First-principles data

Cleavage through a sheet of interstitial C in the (111) plane of Ir (space group Fm-3m) (3.91 C per nm² or 1 per 4 primitive cells of the plane, neutral cell, cut between atomic planes 2.22 Å apart) was studied in r²SCAN, where its traction at a rigid opening displacement of 0.25 Å equals 31.3 GPa, its traction at a rigid opening displacement of 0.45 Å equals 35.8 GPa, its traction at a rigid opening displacement of 0.65 Å equals 32.1 GPa, its traction at a rigid opening displacement of 0.9 Å equals 23.5 GPa, its traction at a rigid opening displacement of 1.4 Å equals 10.2 GPa and its traction at a rigid opening displacement of 2.2 Å equals 2.93 GPa.

Within r²SCAN, cleavage along the (110) plane of TiSi (titanium monosilicide) (space group Pnma, #62) (FeB-type structure, axes b < c < a, cut between atomic planes 0.47 Å apart, with Ti outermost on both sides) is found to have a traction at a rigid opening displacement of 0.15 Å of 17.2 GPa, a traction at a rigid opening displacement of 0.3 Å of 26.5 GPa, a traction at a rigid opening displacement of 0.45 Å of 30.3 GPa, a traction at a rigid opening displacement of 0.52 Å of 30.6 GPa, a traction at a rigid opening displacement of 0.6 Å of 30.2 GPa and a traction at a rigid opening displacement of 0.8 Å of 26.4 GPa.